{"formula": "amorphous In-Ga-Zn oxide (In:Ga:Zn = 10:1:1)", "case": "In atom (bonded to 5 O; 2.58 Å from the defect) at interstitial H (charge +1; as a hydroxyl; nearest metals In at 2.6 Å, In at 2.6 Å, Zn at 2.7 Å, In at 2.8 Å and In at 3.3 Å)", "xc": "DFT (r2SCAN)", "remark": "such values missed their lab check, which had only other elements; a learned potential made the glass", "¹¹⁵In nuclear quadrupole coupling constant (C_Q) [MHz]": 246, "EFG tensor asymmetry": 0.40}